Simulation summary

PBEsol on HSE06 geometries run on monoclinic zirconium oxide, Ge(Zr)-Ga(Zr) associate, charge 0, spin 1/2, about C1 symmetry, nucleus: Zr with 7 O at 2.09 to 2.25 Å, 3.36 Å from the atom with the most spin (remark: a lower, rearranged state exists) finished: ⁹¹Zr nuclear quadrupole coupling constant (NQCC) = -23.7 MHz, spin density integrated over the atom's Voronoi cell = -0.003 electrons